ωB97M-V/SMD//B3LYP-D4 with no outer waters gives [MoO(C$_{4}$H$_{4}$O$_{6}$)(OH)(H$_{2}$O)$_{2}$](aq) (distorted octahedral, doublet, ligand bound by 1 alcohol O and 1 carboxyl O, protonated at alcohol O and carboxyl O; ligand, in any protonation state: L-tartrate) a net atomic charge of molybdenum from intrinsic atomic orbitals of 1.79 e, a q$_{IAO}$(L-tartrate) of -1.04 e, an IAO partial charge of the OH ligand of -0.47 e, an IAO group charge averaged over the water ligands of 0.14 e, an IAO charge q(O) of the oxo group of -0.55 e and a charge of the most positive hydrogen atom in the intrinsic atomic orbital basis of 0.450 e.